## rhombohedral WMn3O6 [R3]
PBE results
net magnetization: 0.00 μB/atom

## cubic K3AsS4 [I-43m]
HSEsol results
net magnetization: 0.00 μB/atom

## tetragonal FeRb2F4 [I4/mmm]
r2SCAN results
net magnetization: 0.00 μB/atom

## hexagonal Bi2BaO4 [P6_3/mmc]
r²SCANh results
net magnetization: 0.00 μB/atom

## monoclinic VMnF8 [P2_1]
r²SCAN+U+rVV10 results
remark: the magnetic order is undecided
net magnetization: 0.00 μB/atom

## hexagonal La2Si2Te [P-6m2]
r2SCAN results
net magnetization: 0.00 μB/atom

## cubic Lu2YbO4 [Fd-3m]
r²SCANh results
net magnetization: 0.00 μB/atom

## tetragonal Co2LiAs2 [I4/mmm]
r2SCAN results
net magnetization: 0.00 μB/atom